Simulation summary

orthorhombic Co2MgO4 (Cmcm)
functional: r2SCAN+rVV10
computed bandgap: 1.03 eV

(0 0 1) bcc Au surface, slab thickness = 8.3 Å
functional: PW91
remark: doubtful: it includes the strain energy of another functional's geometry
surface energy σ: 1.03 J m⁻²
experimental value: Au (Fm-3m): mean surface energy 1.35 J/m²

(10-11) trigonal BaCd2Sb2 surface (P-3m1), slab thickness = 7.5 Å
functional: DFT (PBEsol)
electron affinity χ: 3.27 eV

(10-11) hexagonal Ge surface (P63/mmc), slab thickness = 9.3 Å
functional: DFT (PBE)
surface energy σ: 0.34 J m⁻²
experimental value: Ge (Fd-3m): surface energy 1.06 J/m² ({111} implied)

(1 0 1) tetragonal AuNa2 surface (I4/mcm), slab thickness = 8.7 Å
functional: vdW-DF-cx
remark: doubtful
density of states within about 0.2 eV of the Fermi energy: 0.297 states/eV per atom

(1 0 0) MnP-type PtSi surface, slab thickness = 8.4 Å
functional: PET-OMat-S (machine-learned potential)
surface energy σ: 1.32 J m⁻²

hexagonal NTa (P-6m2), substitutional W impurity at the Ta site, -2.4% (0001) epitaxial strain, dopant fraction 1/18
functional: DFT (PBEsol)
unit-cell parameter a: 2.854 Å
length of lattice vector c: 2.893 Å
average distance from the impurity site to the 6 nearest atoms: 2.175 Å
ΔV_atom/V_atom: -0.196 %

monoclinic SSe2TeZn4 (Pm)
functional: HSE06 hybrid DFT
computed max. energy gap near EF: 1.856 eV
computed HOMO-LUMO gap: 1.856 eV

Co2InSb (C2/m)
functional: MACE-MPA-0 (machine-learned potential)
E_f: 0.00 eV atom⁻¹

trigonal FeMnNi (P3m1)
functional: r2SCAN meta-GGA
remark: doubtful: the cells may be in different spin or electronic states, so their differences needn't come from the stated change
density of states within about 0.4 eV of the Fermi energy: 1.310 states/eV per atom

Ga2AlP2Sb (P3m1)
functional: HSE06 hybrid DFT
computed direct gap Eg,dir: 0.478 eV

orthorhombic BrCrS (Pmmn), sheet, 1L nanosheet
functional: rev-vdW-DF2
average nearest-neighbor distance: 2.421 Å
separation of the outermost nuclei along the surface normal: 5.638 Å
unit-cell parameter a: 3.510 Å
b lattice parameter: 4.696 Å

trigonal MgSSeZn (P3m1), neutral Mg self-interstitial, 48-atom supercell
functional: DFT (PBEsol)
total spin moment per cell: 0.090 Bohr magnetons
largest local magnetic moment (spin contribution): 0.021 Bohr magnetons

CaF2 (Fm-3m), (111) surface, 9.4 Å film
functional: r2SCAN+D4
ionization potential (IP): 8.50 eV
experimental value: CaF2 (Fm-3m): ionisation energy 11.96 eV (printed as work function, counted from valence band top)

(10-10) rhombohedral AlN2Sc surface (R-3m), slab thickness = 5.3 Å
functional: DFT (PBE)
ionization potential (IP): 4.50 eV

In3GaSe4 (Cm), sheet, 1 layer
functional: PBE+D3(BJ)
cleavage energy: 0.30 J m⁻²

rhombohedral GaSbSe2Te (R3m)
functional: PBE+D3(BJ)
DOS at the Fermi level: 0.146 states/eV per atom

(11-20) rhombohedral CSiSn2 surface (R3m), slab thickness = 5.8 Å
functional: DFT-LDA
density of states within about 0.2 eV of the Fermi energy: 0.507 states/eV per atom

beta-MoGe2 (I4/mmm), (101) surface, 15.5 Å film
functional: DFT (PBEsol)
remark: doubtful: it includes the strain energy of another functional's geometry
surface energy σ: 1.82 J m⁻²

Al4Zr2C5 (R-3m), Sn substituting for Al (site 2 of 2), 8.33% Sn
functional: r2SCAN meta-GGA
density of states within about 0.4 eV of the Fermi energy: 0.123 states/eV per atom

antifluorite K2Te, substitutional I impurity at the Te site, substituted fraction x = 1/8
functional: r2SCAN meta-GGA
unit-cell parameter a: 8.247 Å
average distance from the impurity site to the 8 nearest atoms: 3.714 Å
ΔV_atom/V_atom: 2.238 %

cubic OZn (F-43m), neutral missing O atom, Zn-rich limit, 32-atom supercell
functional: DFT (PBE)
remark: doubtful: it includes the strain energy of another functional's geometry
defect formation enthalpy ΔHf: 0.38 eV

trigonal MoSSe (P3m1), neutral missing S atom (site 2 of 4), 36-atom simulation cell, with respect to the elemental phases
functional: PBE+D3(BJ)
defect formation enthalpy ΔHf: 3.43 eV

tetragonal InN2Y (P4/mmm), substitutional Zr impurity at the In site, substituted fraction x = 1/8
functional: DFT (PBE)
unit-cell parameter a: 3.417 Å
length of lattice vector c: 4.829 Å
average distance from the impurity site to the 6 nearest atoms: 2.280 Å
ΔV_atom/V_atom: 0.388 %

monoclinic Al2Ga2InSb5 (Cm), neutral In-on-Al antisite (site 1 of 2), 30-atom simulation cell, with respect to the elemental phases
functional: DFT (PBE)
defect formation enthalpy ΔHf: 0.14 eV

Al3NP2 (P3m1), (11-20) surface, 7.2 Å film
functional: MACE-MPA-0+D3(BJ) (machine-learned potential)
surface energy σ: 0.80 J m⁻²

(11-20) trigonal Ni2PtSi6 surface (P-3m1), slab thickness = 3.9 Å
functional: DFT (PBE)
surface energy σ: 1.12 J m⁻²

Mg2Hg (Pnma), (100) surface, 12.2 Å film
functional: DFT (PBEsol)
computed bandgap: 0.00 eV
experimental value: bulk Mg2Hg (phase not stated): band gap 0 eV (a metal, no gap)

monoclinic Nb5V2 (C2/m)
functional: PET-OMat-S (machine-learned potential)
lowest zone-center optical phonon frequency (negative if imaginary): 121.4 cm⁻¹

ScGe2SbTe5 (P3m1), In substituting for Ge (site 2 of 2), 1 in 8
functional: r2SCAN meta-GGA
remark: doubtful: it includes the strain energy of another functional's geometry
ΔE_sub: -0.48 eV

rhombohedral Ag3Cu4Pt (R3m)
functional: DFT-LDA
computed bandgap: 0.00 eV

(1 0 0) monoclinic O2Si surface (P21), slab thickness = 13.1 Å
functional: SevenNet-0 (machine-learned potential)
surface energy σ: 1.69 J m⁻²
experimental value: O2Si (amorphous): mean surface energy 0.259 J/m² (296 K, surface in air, HF solution calorimetry)